Simulation summary

* K4LaNp3O12 (#229): r2SCAN shifted to the HSE06 gap onset of direct absorption at 10 per μm 3.10 eV, direct absorption at 589 nm 0.00 per μm, efficiency of an ideal solar cell 0.5 μm thick by direct absorption 5.5 %
* AgRhF4 (#65): r2SCAN shifted to the HSE06 gap refractive index at long wavelengths 1.86, electronic permittivity 3.46, refractive index at 589 nm 1.96, birefringence at long wavelengths 0.168, birefringence at 589 nm 0.200, Abbe number 9.7
* Y5Fe2S2 (Cmcm): r2SCAN field gradient Vzz (S) 2.08 ×10²¹ V/m², field gradient's asymmetry (S) 0.24, quadrupole coupling size (S) 3.49 MHz, highest NQR line (S) 1.76 MHz
* Tl3B3Se10 (#2): r2SCAN electrons per atom (filled shells, Tl 6s) 1.9, band centre from the valence band top (filled shells, Tl 6s) -4.66 eV, electrons per atom (filled shells, Tl 6p) 0.9, electrons per atom (filled shells, B 2p) 2.4, electrons per atom (filled shells, Se 4p) 4.2, band centre from the valence band top (filled shells, Se 4p) -2.90 eV
* InSnF3 (#63): r2SCAN+rVV10 volume 18.5 Å³ per atom
* Sr3Mn2RhO9 (#164): r2SCAN+U reflectance (450 nm) 18 %, reflectance (550 nm) 23 %, reflectance (633 nm) 31 %, reflectance (650 nm) 30 %
* YbCoGaO4 (#160): r2SCAN+U electron mass (in the ab plane) 44 m_e, electron mass (along c) 38 m_e
* Cd2PAt (I-42d): r2SCAN shifted to the HSE06 gap + spin-orbit coupling theoretical onset above band gap 0.12 eV, onset of direct absorption at 10 per μm 2.56 eV, direct absorption at 589 nm 6.0 per μm, efficiency of an ideal solar cell 0.5 μm thick by direct absorption 29.3 %
* Ca2InN (#166): r2SCAN plasma frequency 3.56 eV, rms Fermi velocity 6.40 ×10⁵ m/s, resistivity times mean free path 28.0 ×10⁻¹⁶ Ω m², lowest plasma frequency 0.81 eV, highest plasma frequency 4.32 eV, resistivity times mean free path along best axis 19.3 ×10⁻¹⁶ Ω m²
* Na4LiReO6 (#12): r2SCAN hole mass (at 6° from [101]) 2.9 m_e, hole mass (at 5° from [10−1]) 6.9 m_e, hole mass (along b) 42 m_e
* CdPa4O10 (I4/m): r2SCAN states at Fermi level with spin-orbit coupling 0.47 per eV per atom
* Cs3AgMn2Br8 (P-3m1): r2SCAN+U+rVV10 electron effective mass 0.51 electron masses